Simulation summary

r²SCAN gives amorphous Fe–Nb–Ta–Si (56 at.% Fe, 16 at.% Nb, 12 at.% Ta and 16 at.% Si) (remark: a learned potential made the glass; this method failed its lab check) a phonon contribution to the thermal conductivity at 300 K of 0.62 W/(m·K).

r²SCAN predicts that amorphous Fe83P17 (remark: a learned potential made the glass; some cells are partly ordered) has a harmonic heat capacity at 500 K of 0.467 J/g·K and a harmonic heat capacity at 600 K of 0.472 J/g·K.

r2SCAN+rVV10 gives amorphous Si-Mg-B-O-N (cation ratio Si:Mg:B = 59:27:14, N/(N+O) = 0.54) (remark: a learned potential made the glass) a harmonic heat capacity at 100 K of 0.227 J/g·K, a harmonic heat capacity at 150 K of 0.393 J/g·K, a harmonic heat capacity at 200 K of 0.540 J/g·K, a harmonic heat capacity at 250 K of 0.664 J/g·K, a harmonic heat capacity at 300 K of 0.768 J/g·K and a harmonic heat capacity at 400 K of 0.922 J/g·K.

r2SCAN with HSE06's shift gives amorphous Bi0.7Ta0.3Ox (remark: a learned potential made the glass) a theoretical Tauc optical gap of 3.636 eV and a refractive index n at λ = 633 nm of 2.312.

HSE06 gives amorphous Si-Sc-O-N (cation ratio Si:Sc = 80:20, N/(N+O) = 0.3) (remark: a learned potential made the glass) a theoretical bandgap energy with band tails included of 4.306 eV.

HSE06 predicts that N at an interstitial site in amorphous lanthanum-hafnium-oxygen (18.2 at.% La, 18.2 at.% Hf and 63.6 at.% O) (mean over sites) (remark: this method missed its lab check; a learned potential made the glass) has an ε_vert(-1→0) − E_VBM of 0.88 eV, an E_CBM − ε_vert(-1→0) of 4.45 eV, an ε_vert(-2→-1) − E_VBM of 0.75 eV, an E_CBM − ε_vert(-2→-1) of 4.58 eV, an ε_vert(-2→-3) − E_VBM of 3.93 eV and an E_CBM − ε_vert(-2→-3) of 1.40 eV.

r2SCAN+rVV10 predicts that amorphous Ge–Se (41 at.% Ge and 59 at.% Se) (remark: a learned potential made the glass; this method failed its lab check; its conductivities tend to be low) has a harmonic (Allen-Feldman) thermal conductivity at 100 K of 0.153 W/(m·K), a harmonic (Allen-Feldman) thermal conductivity at 150 K of 0.165 W/(m·K), a harmonic (Allen-Feldman) thermal conductivity at 200 K of 0.170 W/(m·K), a harmonic (Allen-Feldman) thermal conductivity at 250 K of 0.172 W/(m·K), a harmonic (Allen-Feldman) thermal conductivity at 400 K of 0.175 W/(m·K) and a harmonic (Allen-Feldman) thermal conductivity at 500 K of 0.176 W/(m·K).

r2SCAN+rVV10 gives amorphous Si-La-O-N (cation ratio Si:La = 83:17, N/(N+O) = 0.66) (remark: a learned potential made the glass) a ρ of 3.632 g/cc, a tensile modulus of 137.163 GPa, an average cation CN of 4.508, an average bond length of 1.953 Å and a formation energy per atom (E_form) of -1.795 eV/atom.

r2SCAN+rVV10 gives amorphous arsenic-tellurium (50 at.% As and 50 at.% Te) (remark: a learned potential made the glass; this method failed its lab check; its conductivities tend to be low) a harmonic (Allen-Feldman) thermal conductivity at 600 K of 0.136 W/(m·K).

r²SCAN predicts that amorphous La0.55Si0.35Ti0.1Ox (remark: a learned potential made the glass) has a theoretical bandgap energy with band tails included of 3.815 eV.

r2SCAN+rVV10 predicts that amorphous Si-O-N (N/(N+O) = 0.32) (remark: a learned potential made the glass) has a minimum thermal conductivity at 300 K (Cahill-Pohl model) of 1.3 W/(m·K), a high-temperature k_min from the Cahill model of 1.7 W/(m·K), a longitudinal speed of sound of 7.56 km s⁻¹ and a transverse sound velocity of 4.39 km s⁻¹.

r2SCAN+rVV10 gives amorphous tin zinc indium oxide (Sn0.56Zn0.23In0.21O1.665) (remark: a learned potential made the glass) a ρ of 6.42 g/cc.